Simulation summary

crystal; symmetry; method; result
Na4NiCo3O8; R-3m; r2SCAN+U; "magnetisation 0.077 T; spin polarisation at Fermi level 100 %"
K3Na2CuF9; P21/m; DFT (r2SCAN); "magnetisation 0.010 T; spin polarisation at Fermi level -17 %"
CaScFe2Si2C; Cm; DFT (r2SCAN); "magnetisation 0.020 T; spin polarisation at Fermi level 35 %"
Rb2KPuF6; C2/m; DFT (r2SCAN); magnetisation 0.28 T
Ag5MnBr12; C2/m; r2SCAN+rVV10; "magnetisation 0.001 T; spin polarisation at Fermi level 71 %"
MnNpO4; Cmmm; r2SCAN+U; "magnetisation 0.91 T; spin polarisation at Fermi level 100 %"
MnNi6Ga; P4/mmm; DFT (r2SCAN); "magnetisation 0.86 T; spin polarisation at Fermi level -22 %"
Ce2BiCuS5; Pnma; DFT (r2SCAN); magnetisation 0.12 T
NbFe2Ni; P4/mmm; DFT (r2SCAN); "magnetisation 0.66 T; spin polarisation at Fermi level -90 %"
Fe5CoPt4; Pmmm; DFT (r2SCAN); "magnetisation 1.65 T; spin polarisation at Fermi level -62 %"
VO(HPO4)·4H2O; P-1; r2SCAN+U+rVV10; magnetisation 0.070 T
La6IrAu2; P21/c; DFT (r2SCAN); "magnetisation 0.018 T; spin polarisation at Fermi level -3 %"
Zr3InN; P-1; DFT (r2SCAN); "magnetisation 0.063 T; spin polarisation at Fermi level -7 %"
CsYVS4; P21/m; r2SCAN+rVV10; magnetisation 0.061 T
KScPuCl6; P-31c; r2SCAN+rVV10; magnetisation 0.26 T
Ba2EuI6; P-62m; r2SCAN+rVV10; magnetisation 0.23 T
Ni2Pd8Cu; C2/m; DFT (r2SCAN); "magnetisation 0.34 T; spin polarisation at Fermi level -55 %"
SrY6OsBr12; R-3; r2SCAN+rVV10; "magnetisation 0.037 T; spin polarisation at Fermi level -100 %"
Cs2NaCdAs2; Ibam; r2SCAN+rVV10; "magnetisation 0.046 T; spin polarisation at Fermi level -34 %"
Y3Fe2; P4/mbm; DFT (r2SCAN); "magnetisation 0.30 T; spin polarisation at Fermi level -57 %"
Cs2RbPuCl6; P21/c; r2SCAN+U; magnetisation 0.15 T
EuGeN2; I-42d; DFT (r2SCAN); magnetisation 1.45 T
Ba4Ag2Ga; R-3m; DFT (r2SCAN); "magnetisation 0.016 T; spin polarisation at Fermi level -7 %"
Tl2Ca2RuO6; C2/m; DFT (r2SCAN); "magnetisation 0.13 T; spin polarisation at Fermi level 99 %"
TiNiGa; P-62m; DFT (r2SCAN); "magnetisation 0.10 T; spin polarisation at Fermi level 55 %"
Na2LiMnF6; P21/c; r2SCAN+U; magnetisation 0.42 T
Ag6ZrF12; R-3; DFT (r2SCAN); "magnetisation 0.080 T; spin polarisation at Fermi level -100 %"
BaCoV2O8; P-3; r2SCAN+U; magnetisation 0.072 T
Co5Ni4Ir; P1; DFT (r2SCAN); "magnetisation 1.36 T; spin polarisation at Fermi level -59 %"
Zr15VO32; P1; r2SCAN+U; magnetisation 0.021 T
ordered Hf0.25Zr0.75Zn2; P3m1; DFT (r2SCAN); "magnetisation 0.26 T; spin polarisation at Fermi level -30 %"
EuLuCuS3; Cmcm; DFT (r2SCAN); magnetisation 0.66 T